Simulation summary

Q: What does r2SCAN+rVV10 give for a surface Al atom (bonded to 4 O, and to O of the adsorbate; 1.7 Å below the adsorbate-free surface's top heavy atom) beside reacted HCOOH (split into CHO2 (on Al) and H (on O)) on amorphous Al₂O₃ with a surface OH density of 7.2 nm⁻² (adsorbed at an areal density of 0.90/nm²) (remark: one small patch, and a learned potential made the glass; the surface is metastable, as it has a lower form; other products may be lower)?
A: The minimum bond distance r_min(Al–O) is 1.82 Å, the longest Al–O bond length is 1.95 Å and the d(Al–O_ads) is 1.84 Å.